| Crystal | Symmetry | System | Theory | Remark | Result |
|---|---|---|---|---|---|
| In2STe2 | No. 8 | neutral vacant In site, 35-atom cell | LDA | - | total spin magnetic moment of the cell 1 μ_B; maximum atom-resolved spin moment 0.404 μ_B |
| Co3RhSb12 | No. 148 | neutral Co-on-Sb antisite (next to 2 Co), 32-atom cell | HLE16 | doubtful: the moment doesn't fit the electron count, so bands are partly filled on this k-mesh | total spin magnetic moment of the cell 2.27 μ_B; maximum atom-resolved spin moment 1.919 μ_B |
| HfPt6Cu | P4/mmm | Ni substituting for Cu, 1 in 4 | HSE06 | doubtful | total spin magnetic moment of the cell 6.166 μ_B |
| Ba5Co5O14 | No. 164 | Ba-site Hf (6-fold site), 1 in 5 | PBEsol | - | total spin magnetic moment of the cell 9 μ_B; maximum atom-resolved spin moment 2.417 μ_B |
| T′-La438 | - | Ni-site Co (site 2 of 2), 1 in 6 | HISS | - | total spin magnetic moment of the cell 7 μ_B; maximum atom-resolved spin moment 2.627 μ_B |
| FeNaO8Se2 | No. 12 | O-site F (site 3 of 3), 1 in 24 | LDA+U | - | total spin magnetic moment of the cell 14 μ_B; maximum atom-resolved spin moment 4.051 μ_B |
| CaINSr | No. 187 | neutral vacant N site, 32-atom cell | PBEsol | doubtful | total spin magnetic moment of the cell 0.333 μ_B; maximum atom-resolved spin moment 0.017 μ_B |
| Li2CrO2F | P-3m1 | Zn substituting for Li, 1 in 8 | LDA+U | not the ground state | total spin magnetic moment of the cell 13 μ_B; maximum atom-resolved spin moment 3.256 μ_B |
| corundum V2O3 | R-3c | Co substituting for V, 1 in 16 | HSE12 | - | total spin magnetic moment of the cell 32 μ_B; maximum atom-resolved spin moment 2.653 μ_B |
| BaCoO2 | No. 152 | neutral vacant Co site, 36-atom cell | r2SCAN | - | total spin magnetic moment of the cell 26 μ_B; maximum atom-resolved spin moment 2.572 μ_B |
| pyrochlore lanthanum stannate | - | La-site Nd, 1 in 8 | r2SCAN | - | total spin magnetic moment of the cell 3 μ_B; maximum atom-resolved spin moment 2.880 μ_B |
| Hf2TiZrO8 | I-4 | neutral Ti vacancy, 48-atom cell | r2SCAN+D3(BJ)-ATM | - | total spin magnetic moment of the cell 4 μ_B; maximum atom-resolved spin moment 0.752 μ_B |
| Fr2MgH4 | I4/mmm | neutral Mg vacancy, 63-atom cell | SCAN+rVV10 | doubtful: the cell's symmetry or starting geometry may have kept it from a lower structure | total spin magnetic moment of the cell 2 μ_B; maximum atom-resolved spin moment 0.132 μ_B |
| CaGa4O7 | C2/c | W substituting for Ca, 1 in 4 | OFR2 | doubtful: the moment doesn't fit the electron count, so bands are partly filled on this k-mesh | total spin magnetic moment of the cell 3.037 μ_B; maximum atom-resolved spin moment 2.231 μ_B |
| 1T-platinum(IV) sulfide | - | Pt-site Fe, 16.7% Fe | mTASK | - | total spin magnetic moment of the cell 1.937 μ_B; maximum atom-resolved spin moment 2.285 μ_B |
| stannite Cu2GeTe4Zn | - | Ge-site Mn, 1 in 4 | PBEsol | doubtful: the moment doesn't fit the electron count, so bands are partly filled on this k-mesh | total spin magnetic moment of the cell 3.426 μ_B; maximum atom-resolved spin moment 3.749 μ_B |